Computed values

At the DFT (PBE) level, the (010) facet of Zr2SiGe [P21/m, no. 11] (5.8 Å thick) shows a surface formation energy of 1.63 J/m2. According to DFT (PBEsol), the (010) facet of RhPtO4 [Cmmm, no. 65] (6.4 Å thick) has a surface formation energy of 1.13 J/m2. According to DFT (PBEsol), the (001) facet of scheelite-type zirconium germanate (10.5 Å thick) has a surface formation energy of 1.08 J/m2. According to DFT (LDA), the (10-10) facet of wurtzite gallium antimonide (15.2 Å thick) (remark: doubtful: it includes the strain energy of another functional's geometry) has a surface formation energy of 0.53 J/m2. At the r2SCAN+rVV10 level, the (001) facet of MgPb [C2/m, no. 12] (21.4 Å thick) (remark: doubtful: it includes the strain energy of another functional's geometry) shows a surface formation energy of 0.50 J/m2. According to DFT (r2SCAN), the (11-20) facet of Al2CS [R3m, no. 160] (3.5 Å thick) (remark: doubtful: it includes the strain energy of another functional's geometry) has a surface formation energy of 0.76 J/m2. At the PET-OMat-S (machine-learned potential) level, the (010) facet of AuCu3Sn4 [C2/m, no. 12] (4.2 Å thick) shows a surface formation energy of 0.70 J/m2. At the DFT (PBE) level, the (111) facet of L12 Ni3Fe (8.2 Å thick) shows a surface formation energy of 1.99 J/m2. According to DFT (PBE), the (11-20) facet of SrCa3O4 [R-3m, no. 166] (5.2 Å thick) (remark: doubtful: it includes the strain energy of another functional's geometry) has a surface formation energy of 1.51 J/m2. According to DFT (PBEsol), the (010) facet of Y2HfGeO7 [Cm, no. 8] (4.6 Å thick) has a surface formation energy of 1.32 J/m2. At the SevenNet-0 (machine-learned potential) level, the (100) facet of Sc3CoC4 [Immm, no. 71] (8.5 Å thick) shows a surface formation energy of 1.76 J/m2. According to revPBE, the (100) surface of LiFeAs [P4/nmm] (5.7 Å film) (remark: doubtful: it includes the strain energy of another functional's geometry) has a surface formation energy of 1.01 J/m2. At the PET-OMat-S (machine-learned potential) level, the (10-10) facet of potassium bismuth sulfide [R-3m, no. 166] (7.2 Å thick) shows a surface formation energy of 0.45 J/m2. According to CHGNet 0.3.0 (machine-learned potential), the (110) facet of iron antimonate [I41md, no. 109] (4.7 Å thick) has a surface formation energy of 0.82 J/m2. At the DFT (r2SCAN) level, the (11-20) facet of InBPSb [P3m1, no. 156] (7.8 Å thick) (remark: doubtful: it includes the strain energy of another functional's geometry) shows a surface formation energy of 0.49 J/m2. According to r2SCAN+D3(BJ)-ATM, the (110) surface of Sc4InN5 [I4/mmm] (9.1 Å film) has a surface formation energy of 1.44 J/m2. At the DFT (PBEsol) level, the (11-20) facet of HfZrCN [R3m, no. 160] (9.7 Å thick) shows a surface formation energy of 3.40 J/m2. At the DFT (PBEsol) level, the (11-20) facet of copper indium oxide [P3m1, no. 156] (6.9 Å thick) shows a surface formation energy of 0.65 J/m2. According to rigid-ion Morse (force field), the (110) surface of thortveitite (Sc2Si2O7) [C2/m] (10.3 Å film) has a surface formation energy of 1.15 J/m2. According to SevenNet-0 (machine-learned potential), the (11-20) facet of GaAlP2 [P3m1, no. 156] (3.9 Å thick) has a surface formation energy of 0.60 J/m2. At the DFT (PBEsol) level, the (11-20) facet of InGaAsSb [P3m1, no. 156] (8.6 Å thick) shows a surface formation energy of 0.46 J/m2. At the SevenNet-l3i5 (machine-learned potential) level, the (100) facet of SiHfO4 [P4/nbm, no. 125] (10.1 Å thick) shows a surface formation energy of 0.76 J/m2. According to DFT (r2SCAN), the (110) facet of B2 LuAu (7.4 Å thick) has a surface formation energy of 1.18 J/m2. At the SevenNet-l3i5 (machine-learned potential) level, the (010) facet of MnCoP [Pnma, no. 62] (5.2 Å thick) shows a surface formation energy of 1.88 J/m2.